DFT results

When Co on the Fe site (Co_Fe) in tetragonal FeCu4S4 (space group I-42m) (1 of 4 replaced) is calculated with DFT-HSE06 (remark: doubtful: it includes the strain energy of another functional's geometry), the substitution energy E_sub is 0.79 eV. We ran rVV10 on Al substituting for Hf in 1T-HfTe2 (space group P-3m1) (1 in 9) and found that its substitution energy E_sub is 1.78 eV. When Sb substituting for Se (site 2 of 6) in BiAs3Se6 (space group P21/m) (1 in 24) is calculated with PET-OMat-S+D3(BJ) (machine-learned potential), the substitution energy E_sub is 0.96 eV. When Cl substituting for Se in chalcopyrite CuBSe2 (space group I-42d) (1 in 16) is calculated with DFT-HSE06 (remark: doubtful: it includes the strain energy of another functional's geometry), the substitution energy E_sub is 1.31 eV. We ran PET-OMat-S (machine-learned potential) on In on the Al site (In_Al) (site 3 of 3) in tetragonal Sc2GaAl3N6 (space group P4mm) (1 of 12 replaced) and found that its substitution energy E_sub is 3.29 eV. We ran DFT (LDA) on Bi on the P site (Bi_P) in GaP (1 of 16 replaced) (remark: doubtful: it includes the strain energy of another functional's geometry) and found that its substitution energy E_sub is 1.56 eV. When Nb on the Ta site (Nb_Ta) (site 2 of 2) in rhombohedral Ta2WMoO11 (space group R3m) (1 of 4 replaced) is calculated with DFT-HSE06 (remark: doubtful: it includes the strain energy of another functional's geometry), the substitution energy E_sub is 0.80 eV. We ran DFT (LDA) on Fe on the In site (Fe_In) in cubic InTe (space group Fm-3m) (1 of 16 replaced) (remark: doubtful: it includes the strain energy of another functional's geometry) and found that its substitution energy E_sub is 1.87 eV. We ran DFT-HSE06 on Ir on the Mg site (Ir_Mg) in gamma-Mg2SiO4 (1 of 8 replaced) (remark: doubtful: it includes the strain energy of another functional's geometry) and found that its substitution energy E_sub is 7.14 eV. When a Rb-on-K substitution in HfK2O6Ta (space group Fm-3m) (1 in 8) is calculated with DFT (LDA) (remark: doubtful: it includes the strain energy of another functional's geometry), the substitution energy E_sub is 0.26 eV. When Ti on the Ta site (Ti_Ta) in tetragonal Ta2Si (space group I4/mcm) (1 of 16 replaced) is calculated with DFT-r2SCAN, the substitution energy E_sub is -0.31 eV. We ran BLYP on Ti on the Nb site (Ti_Nb) (site 1 of 6) in orthorhombic ordered NbAs0.25P0.75 (space group Pmm2) (1 of 16 replaced) (remark: doubtful: it includes the strain energy of another functional's geometry) and found that its substitution energy E_sub is -0.22 eV. When Si on the Sb site (Si_Sb) (site 3 of 4) in rhombohedral ordered Ga0.2Al0.8As0.2Sb0.8 (space group R3m) (1 of 28 replaced) is calculated with PET-OMAD-S (machine-learned potential), the substitution energy E_sub is 0.90 eV. We ran rSCAN on Sn on the B site (Sn_B) in c-BN (1 of 27 replaced) (remark: doubtful: it includes the strain energy of another functional's geometry) and found that its substitution energy E_sub is 13.68 eV. When Pb on the Al site (Pb_Al) (site 2 of 4) in triclinic GaAl4BP6 (space group P1) (1 of 8 replaced) is calculated with DFT-HSE06 (remark: doubtful: it includes the strain energy of another functional's geometry), the substitution energy E_sub is 2.82 eV. We ran DFT-PBEsol on As substituting for Sn (site 2 of 2) in SnSi3 (space group P-4m2) (1 in 6) and found that its substitution energy E_sub is 0.07 eV. We ran BEEF-vdW on Bi on the Ti site (Bi_Ti) in rhombohedral SnB2TiO6 (space group R-3) (1 of 4 replaced) (remark: doubtful: it includes the strain energy of another functional's geometry) and found that its substitution energy E_sub is 6.30 eV. When Ti substituting for As in a sheet of InAsS3 (1 in 4) is calculated with DFT-HSE06, the substitution energy E_sub is -3.71 eV. When Sr on the Ba site (Sr_Ba) (14-fold site) in triclinic Ba2Mg3Si4 (space group P-1) (1 of 8 replaced) is calculated with MS0 (remark: doubtful: it includes the strain energy of another functional's geometry), the substitution energy E_sub is 0.19 eV. When As on the Te site (As_Te) (site 4 of 4) in monoclinic ordered GeS0.125Se0.375Te0.5 (space group Pm) (1 of 8 replaced) is calculated with OFR2 (remark: doubtful: it includes the strain energy of another functional's geometry), the substitution energy E_sub is 0.49 eV. When Eu on the Ba site (Eu_Ba) (site 2 of 2) in trigonal Ba3Hf2BiO9 (space group P-3) (1 of 9 replaced) is calculated with MACE-MPA-0 (machine-learned potential), the substitution energy E_sub is 0.08 eV. When N substituting for S in Sc5Sb3S (space group P-31m) (1 in 6) is calculated with PET-OMat-S (machine-learned potential), the substitution energy E_sub is 0.59 eV. We ran DFT-r2SCAN on In on the Al site (In_Al) in cubic Rh6Al2B (space group Fm-3m) (1 of 8 replaced) and found that its substitution energy E_sub is 0.85 eV. When Au on the Ni site (Au_Ni) in cubic CuNiP (space group F-43m) (1 of 8 replaced) is calculated with PET-OMat-S (machine-learned potential), the substitution energy E_sub is 1.36 eV. We ran MS-PBEl on Si on the As site (Si_As) (site 2 of 2) in rhombohedral In7As4Sb3 (space group R3) (1 of 8 replaced) (remark: doubtful: it includes the strain energy of another functional's geometry) and found that its substitution energy E_sub is 1.57 eV. We ran DFT-PBEsol on Fe on the Pt site (Fe_Pt) in monoclinic Pt2NiCu3 (space group C2/m) (1 of 12 replaced) and found that its substitution energy E_sub is 0.50 eV. We ran mBEEF on Ga substituting for Si (site 1 of 2) in Hf2MoPtSi2 (space group Pmc21) (1 in 8) (remark: doubtful: it includes the strain energy of another functional's geometry) and found that its substitution energy E_sub is 0.52 eV. When Nb on the Mo site (Nb_Mo) in tetragonal WMo2Cr (space group P4/mmm) (1 of 16 replaced) is calculated with DFT-PBEsol, the substitution energy E_sub is -0.23 eV. When Nb on the Ti site (Nb_Ti) in trigonal TiCo2NiSi5 (space group P3m1) (1 of 4 replaced) is calculated with DFT-r2SCAN (remark: doubtful: it includes the strain energy of another functional's geometry), the substitution energy E_sub is 0.47 eV. We ran DFT-PBEsol on Cd on the Mn site (Cd_Mn) in orthorhombic KMnF3 (space group Pnma) (1 of 8 replaced) (remark: not the ground state; doubtful: two programs disagree under PBEsol) and found that its substitution energy E_sub is 0.38 eV. We ran DFT-HSE06 on Pt on the Co site (Pt_Co) in monoclinic Ti4CoAl3 (space group Cm) (1 of 5 replaced) and found that its substitution energy E_sub is -2.22 eV. When Cd on the Ag site (Cd_Ag) in cubic CrAg3Se4 (space group P-43m) (1 of 12 replaced) is calculated with DFT-r2SCAN, the substitution energy E_sub is -1.30 eV.